Simulation summary

Crystal	Symmetry	Functional	Reflectance (450 nm) [%]	Reflectance (550 nm) [%]	Reflectance (633 nm) [%]	Reflectance (650 nm) [%]
CuPd3Ni2	P4/mmm, No. 123	DFT (r2SCAN)	61	66	70	70